Calculated properties

LiScP₂O₇ in P2₁, #4 | r2SCAN | largest longitudinal piezoelectric stress constant: 0.19 C/m2 | highest longitudinal piezoelectric charge constant d: 2.0 pC/N | maximum shear piezoelectric charge constant: 3.0 pC/N | magnitude of the hydrostatic piezoelectric coefficient dh: 3.2 pC/N | longitudinal piezoelectric g constant maximised over direction: 33.1 mV m/N | maximum k_t²: 0.4 %
CuGaAlO₄ in P4₁22, #91 | r2SCAN and HSE06 | largest longitudinal piezoelectric stress constant: 0.00 C/m2 | highest longitudinal piezoelectric charge constant d: 0.0 pC/N | maximum shear piezoelectric charge constant: 0.5 pC/N | magnitude of the hydrostatic piezoelectric coefficient dh: 0.0 pC/N | longitudinal piezoelectric g constant maximised over direction: 0.0 mV m/N | maximum k_t²: 0.0 %
Na(CH₄ON₂)Cl·H₂O in C2, #5 | r2SCAN+rVV10 and r2SCAN | largest longitudinal piezoelectric stress constant: 0.08 C/m2 | maximum k_t²: 0.5 % | maximum effective transverse piezoelectric coefficient e31,f: 0.12 C/m2 | maximum harvesting FOM (e31,f)²/(ε_0ε_r): 0.34 GPa
Li₃TaO₄ in Pmn2₁, #31 | r2SCAN | largest longitudinal piezoelectric stress constant: 1.28 C/m2 | highest longitudinal piezoelectric charge constant d: 43.9 pC/N | maximum shear piezoelectric charge constant: 45.9 pC/N | magnitude of the hydrostatic piezoelectric coefficient dh: 14.2 pC/N | longitudinal piezoelectric g constant maximised over direction: 350 mV m/N | maximum k_t²: 29.6 %
Ag₂GaAlSe₄ in I4̄, #82 | r2SCAN+rVV10 and r2SCAN | largest longitudinal piezoelectric stress constant: 0.29 C/m2 | magnitude of the hydrostatic piezoelectric coefficient dh: 0.0 pC/N | maximum k_t²: 1.1 % | maximum effective transverse piezoelectric coefficient e31,f: 0.39 C/m2
HgCdS2 in P3m1 | r2SCAN+rVV10 and r2SCAN | largest longitudinal piezoelectric stress constant: 0.58 C/m2 | highest longitudinal piezoelectric charge constant d: 13.6 pC/N | maximum shear piezoelectric charge constant: 26.1 pC/N | magnitude of the hydrostatic piezoelectric coefficient dh: 0.7 pC/N | longitudinal piezoelectric g constant maximised over direction: 108 mV m/N | maximum k_t²: 3.1 %
V₅W₃O₂₀ in P1, #1 | r2SCAN+U and HSE06 | largest longitudinal piezoelectric stress constant: 1.12 C/m2 | highest longitudinal piezoelectric charge constant d: 7.5 pC/N | maximum shear piezoelectric charge constant: 14.3 pC/N | magnitude of the hydrostatic piezoelectric coefficient dh: 1.6 pC/N | longitudinal piezoelectric g constant maximised over direction: 52.0 mV m/N | maximum k_t²: 2.8 %
In₂Te₃ in Cc, #9 | r2SCAN+rVV10 and r2SCAN | largest longitudinal piezoelectric stress constant: 0.23 C/m2 | highest longitudinal piezoelectric charge constant d: 8.4 pC/N | maximum shear piezoelectric charge constant: 15.8 pC/N | magnitude of the hydrostatic piezoelectric coefficient dh: 5.5 pC/N | longitudinal piezoelectric g constant maximised over direction: 74.1 mV m/N | maximum k_t²: 1.4 %
CaHf(SO₄)₃ in R3c, #161 | r2SCAN | largest longitudinal piezoelectric stress constant: 0.13 C/m2 | magnitude of the hydrostatic piezoelectric coefficient dh: 1.0 pC/N | maximum k_t²: 0.3 % | largest squared electromechanical coupling factor for thickness-shear vibration: 0.4 % | maximum effective transverse piezoelectric coefficient e31,f: 0.10 C/m2 | maximum harvesting FOM (e31,f)²/(ε_0ε_r): 0.17 GPa
Cd3Zn2TeSe4 in Imm2 | r2SCAN+rVV10 and r2SCAN | largest longitudinal piezoelectric stress constant: 0.15 C/m2 | highest longitudinal piezoelectric charge constant d: 2.8 pC/N | maximum shear piezoelectric charge constant: 5.4 pC/N | magnitude of the hydrostatic piezoelectric coefficient dh: 0.6 pC/N | longitudinal piezoelectric g constant maximised over direction: 30.6 mV m/N | maximum k_t²: 0.3 %
Mg3HgS4 in P-43m | r2SCAN | largest longitudinal piezoelectric stress constant: 0.40 C/m2 | highest longitudinal piezoelectric charge constant d: 7.0 pC/N | maximum shear piezoelectric charge constant: 12.1 pC/N | magnitude of the hydrostatic piezoelectric coefficient dh: 0.0 pC/N | longitudinal piezoelectric g constant maximised over direction: 87.7 mV m/N | maximum k_t²: 2.1 %
TiRuIrAl in F4̄3m, #216 | r2SCAN | largest longitudinal piezoelectric stress constant: 0.54 C/m2 | highest longitudinal piezoelectric charge constant d: 1.9 pC/N | maximum shear piezoelectric charge constant: 3.2 pC/N | magnitude of the hydrostatic piezoelectric coefficient dh: 0.0 pC/N | longitudinal piezoelectric g constant maximised over direction: 4.3 mV m/N | maximum k_t²: 0.2 %